DFT results

formula, symmetry, method, superconducting transition temperature for μ* = 0.10 [K], superconducting transition temperature for μ* = 0.16 [K]
NiPt3Si4, "P2_1/m, #11", DFT-r2SCAN, 0.35, 0.00
Zr4Pd2N, Fd-3m, DFT-r2SCAN, 1.9, 0.67
Ca2IrAl3, "P6_3/mmc, #194", DFT-r2SCAN, 1.1, 0.16
CoPtO2 delafossite, -, PBEsol + SOC, 0.00, 0.00
half-Heusler MgNiSb, -, PBEsol + SOC, 0.00, 0.00
SrNbO3, "Pnma, #62", DFT-r2SCAN, 0.00, 0.00
Pd6Sn2As, "P-62m, #189", PBEsol + SOC, 0.00, 0.00
Sc3AlO, "Cmcm, #63", DFT-r2SCAN, 0.20, 0.00
ScNiAl2, Cmcm, DFT-r2SCAN, 0.00, 0.00
MgPdAu2, "P4/mmm, #123", DFT-r2SCAN, 0.00, 0.00
CrB-type VB, "Cmcm, #63", DFT-r2SCAN, 0.00, 0.00
BaNi2P2, I4/mmm, DFT-r2SCAN, 4.8, 2.3